Computed values

Cu9SbAs2S12 (I-42m) by r2SCAN => rms displacement at 298 K (Cu, c) 0.121 Å, rms displacement at 298 K (Cu, perpendicular to c) 0.122 Å, rms displacement at 298 K (Sb, c) 0.086 Å, rms displacement at 298 K (Sb, perpendicular to c) 0.091 Å, rms displacement at 298 K (As, c) 0.084 Å, rms displacement at 298 K (As, perpendicular to c) 0.084 Å
yttrium(III) iodide (R-3) by r2SCAN+rVV10 => rms displacement at 298 K (Y, c) 0.157 Å, rms displacement at 298 K (Y, perpendicular to c) 0.139 Å, rms displacement at 298 K (I, c) 0.163 Å, rms displacement at 298 K (I, perpendicular to c) 0.166 Å
NiS6F2 (C2/m) by r2SCAN+rVV10 => rms displacement at 298 K (F, a) 0.195 Å, rms displacement at 298 K (F, b) 0.129 Å, rms displacement at 298 K (F, c) 0.256 Å
ordered BaTe0.2S0.8 (C2/m) by r2SCAN+rVV10 => rms displacement at 298 K (S, a) 0.107 Å, rms displacement at 298 K (S, b) 0.106 Å, rms displacement at 298 K (S, c) 0.108 Å
HoGaO3 (Pnma) by r2SCAN => rms displacement at 298 K (O, a) 0.070 Å, rms displacement at 298 K (O, b) 0.073 Å, rms displacement at 298 K (O, c) 0.071 Å
brownmillerite barium indium oxide by r2SCAN => rms displacement at 298 K (Ba, a) 0.081 Å, rms displacement at 298 K (Ba, b) 0.091 Å, rms displacement at 298 K (Ba, c) 0.093 Å, rms displacement at 298 K (In, a) 0.083 Å, rms displacement at 298 K (In, b) 0.076 Å, rms displacement at 298 K (In, c) 0.075 Å
NbNiB2 (Pnma) by r2SCAN => rms displacement at 298 K (Nb, a) 0.053 Å, rms displacement at 298 K (Nb, b) 0.047 Å, rms displacement at 298 K (Nb, c) 0.048 Å, rms displacement at 298 K (Ni, a) 0.053 Å, rms displacement at 298 K (Ni, b) 0.061 Å, rms displacement at 298 K (Ni, c) 0.052 Å
IrBiP (P21/c) by r2SCAN => rms displacement at 298 K (P, a) 0.064 Å, rms displacement at 298 K (P, b) 0.062 Å, rms displacement at 298 K (P, c) 0.062 Å
β-indium(III) iodate by r2SCAN+rVV10 => rms displacement at 298 K (In, c) 0.098 Å, rms displacement at 298 K (In, perpendicular to c) 0.099 Å, rms displacement at 298 K (I, c) 0.124 Å, rms displacement at 298 K (I, perpendicular to c) 0.101 Å, rms displacement at 298 K (O, c) 0.129 Å, rms displacement at 298 K (O, perpendicular to c) 0.132 Å
GaSnAsO6 (P-31c) by r2SCAN => rms displacement at 298 K (Ga, c) 0.069 Å, rms displacement at 298 K (Ga, perpendicular to c) 0.053 Å, rms displacement at 298 K (Sn, c) 0.050 Å, rms displacement at 298 K (Sn, perpendicular to c) 0.052 Å, rms displacement at 298 K (As, c) 0.053 Å, rms displacement at 298 K (As, perpendicular to c) 0.048 Å
LaGaOS2 (Pbcm) by r2SCAN => rms displacement at 298 K (La, a) 0.089 Å, rms displacement at 298 K (La, b) 0.079 Å, rms displacement at 298 K (La, c) 0.093 Å, rms displacement at 298 K (Ga, a) 0.075 Å, rms displacement at 298 K (Ga, b) 0.082 Å, rms displacement at 298 K (Ga, c) 0.082 Å
Tl2SrO4 (Pnma) by r2SCAN => rms displacement at 298 K (O, a) 0.099 Å, rms displacement at 298 K (O, b) 0.091 Å, rms displacement at 298 K (O, c) 0.091 Å